DFT results

Ruddlesden-Popper Sr3Fe2O6(101) surface (No. 139), 3.7 Å film; DFT-HSE06 (remark: not the ground state); magnetic moment: 0.91 μB per atom
CrRh2, (10-10) surface slab, about 12 Å thick, with Pt for the outermost Rh; DFT-PBEsol; magnetic moment: 0.24 μB per atom